## cubic AlN (space group F4̄3m)
G0W0 from r2SCAN, before the exciton results
computed QP gap Eg (G₀W₀, no e–h interaction): 5.35 eV